First-principles data

La2FeCuN (P4/mmm) by DFT-r2SCAN => calculated energy gap 0.00 eV
La2PdZn3Ge4 (P-4m2) by DFT-r2SCAN => calculated energy gap 0.00 eV